[r2SCAN+rVV10 shifted to the HSE06 gap] CsNaZnCl4 [P21/m]: refractive index at 589 nm (along b) = 1.66, refractive index at 589 nm (at 5° from a) = 1.67, refractive index at 589 nm (nearly perpendicular to the ab plane) = 1.68
[r2SCAN shifted to the HSE06 gap] WBiO4F [C2/m]: refractive index at 589 nm (at 31° from c) = 1.93, refractive index at 589 nm (along b) = 1.94, refractive index at 589 nm (at 49° from a) = 1.94
[r2SCAN shifted to the HSE06 gap] NaLi2RuH5 [Immm]: refractive index at 589 nm (along a) = 2.02, refractive index at 589 nm (along b) = 2.06, refractive index at 589 nm (along c) = 2.13
[r2SCAN shifted to the HSE06 gap] CuGdEuO4 [I4mm]: refractive index at 589 nm (across c) = 2.56, refractive index at 589 nm (along c) = 2.07
[r2SCAN+U shifted to the HSE06 gap] 9R-caesium nickel fluoride: refractive index at 589 nm (across c) = 1.57, refractive index at 589 nm (along c) = 1.59 [lab value: CsNiF3 (P63/mmc): refractive index = 1.5102 (at 589 nm, greatest principal value), refractive index = 1.4784 (at 589 nm, middle principal value)]
[r2SCAN+rVV10 shifted to the HSE06 gap] Ba3Sr3Sb2P4 [P-62m]: refractive index at 589 nm (across c) = 2.98, refractive index at 589 nm (along c) = 5.72
[r2SCAN+rVV10 shifted to the HSE06 gap] AsF5 (arsenic(V) fluoride) [I4/m]: refractive index at 589 nm (across c) = 1.48, refractive index at 589 nm (along c) = 1.47
[r2SCAN+rVV10 shifted to the HSE06 gap] C5H5AgClN3O3 [P21212]: refractive index at 589 nm (along a) = 1.77, refractive index at 589 nm (along b) = 1.82, refractive index at 589 nm (along c) = 1.92
[r2SCAN+rVV10 shifted to the HSE06 gap] AgCuRb4P2 [C2/m]: refractive index at 589 nm (along b) = 2.46, refractive index at 589 nm (nearly perpendicular to the bc plane) = 2.95, refractive index at 589 nm (at 3° from c) = 3.17
[r2SCAN shifted to the HSE06 gap] KC4O2F2 [P2/c]: refractive index at 589 nm (at 18° from c) = 1.53, refractive index at 589 nm (at 40° from a) = 1.66, refractive index at 589 nm (along b) = 1.70
[r2SCAN shifted to the HSE06 gap] InCuSiS4 [I-4]: refractive index at 589 nm (across c) = 2.59, refractive index at 589 nm (along c) = 2.52
[r2SCAN shifted to the HSE06 gap] ZnK4Si2O7 [P-1]: refractive index at 589 nm (at 22° from c) = 1.56, refractive index at 589 nm (at 13° from a) = 1.57, refractive index at 589 nm (at 43° from b) = 1.60
[r2SCAN shifted to the HSE06 gap with spin–orbit coupling] CuSr2O2I [R-3m]: refractive index at 589 nm (across c) = 1.97, refractive index at 589 nm (along c) = 1.93
[r2SCAN shifted to the HSE06 gap] LaTlLi2O4 [I-42m]: refractive index at 589 nm (across c) = 2.15, refractive index at 589 nm (along c) = 2.16
[r2SCAN shifted to the HSE06 gap] ScTm2Na3O6 [C2/m]: refractive index at 589 nm (perpendicular to the ab plane) = 1.77, refractive index at 589 nm (along a) = 1.87, refractive index at 589 nm (along b) = 1.87
[r2SCAN+U shifted to the HSE06 gap] Na2NiPuO6 [P21/c]: refractive index at 589 nm (along b) = 2.82, refractive index at 589 nm (at 14° from c) = 3.11, refractive index at 589 nm (at 50° from a) = 3.15
[r2SCAN shifted to the HSE06 gap] K2(H2O2)(C2O4) [C2/c]: refractive index at 589 nm (at 35° from c) = 1.52, refractive index at 589 nm (along b) = 1.56, refractive index at 589 nm (at 18° from a) = 1.59
[r2SCAN+rVV10 shifted to the HSE06 gap] SnBaRb2Te4 [I-42m]: refractive index at 589 nm (across c) = 2.86, refractive index at 589 nm (along c) = 2.94
[r2SCAN shifted to the HSE06 gap] ScAuOSe [P2221]: refractive index at 589 nm (along a) = 2.96, refractive index at 589 nm (along b) = 2.84, refractive index at 589 nm (along c) = 2.98
[r2SCAN+rVV10 shifted to the HSE06 gap] TiCuCsSe3 [P21/m]: refractive index at 589 nm (at 10° from a) = 2.80, refractive index at 589 nm (along b) = 3.49, refractive index at 589 nm (at 17° from c) = 3.63
[r2SCAN+rVV10 shifted to the HSE06 gap] HgAsS2 [C2]: refractive index at 589 nm (at 58° from c) = 2.86, refractive index at 589 nm (along b) = 2.90, refractive index at 589 nm (at 28° from a) = 3.33
[r2SCAN shifted to the HSE06 gap] CmMnAsO [P4/nmm]: refractive index at 589 nm (across c) = 3.58, refractive index at 589 nm (along c) = 3.37
[r2SCAN shifted to the HSE06 gap] RbReF8 [P4/nmm]: refractive index at 589 nm (across c) = 1.72, refractive index at 589 nm (along c) = 1.67
[r2SCAN shifted to the HSE06 gap] TaScBa2S6 [R-3m]: refractive index at 589 nm (across c) = 3.72, refractive index at 589 nm (along c) = 3.65
[r2SCAN+rVV10 shifted to the HSE06 gap] Cs2CdBrCl3 [Immm]: refractive index at 589 nm (along a) = 1.73, refractive index at 589 nm (along b) = 1.76, refractive index at 589 nm (along c) = 1.74
[r2SCAN+U shifted to the HSE06 gap] VO2 (vanadium(IV) oxide) [Pnma]: refractive index at 589 nm (along a) = 2.48, refractive index at 589 nm (along b) = 2.51, refractive index at 589 nm (along c) = 2.69 [lab value: VO2 (P21/c): refractive index = 2.51 (at 630 nm), refractive index = 2.76 (at 3400 nm)]
[r2SCAN shifted to the HSE06 gap] MoZnCa2O6 [P21/c]: refractive index at 589 nm (at 11° from c) = 2.32, refractive index at 589 nm (at 46° from a) = 2.34, refractive index at 589 nm (along b) = 2.35
[r2SCAN shifted to the HSE06 gap] ZrSr2O2S2 [I4/mmm]: refractive index at 589 nm (across c) = 2.23, refractive index at 589 nm (along c) = 2.38
[r2SCAN+rVV10 shifted to the HSE06 gap] C8H7N3 [P21/c]: refractive index at 589 nm (at 38° from c) = 1.64, refractive index at 589 nm (along b) = 1.86, refractive index at 589 nm (at 34° from a) = 2.14
[r2SCAN shifted to the HSE06 gap with spin–orbit coupling] BiLi5Si2O8 [C2]: refractive index at 589 nm (at 11° from c) = 1.86, refractive index at 589 nm (at 12° from a) = 1.90, refractive index at 589 nm (along b) = 1.92
[r2SCAN shifted to the HSE06 gap] SrSiTeO6 [P312]: refractive index at 589 nm (across c) = 1.80, refractive index at 589 nm (along c) = 1.74
[r2SCAN shifted to the HSE06 gap] La2Zn2O5 [Pnma]: refractive index at 589 nm (along a) = 2.04, refractive index at 589 nm (along b) = 2.08, refractive index at 589 nm (along c) = 2.05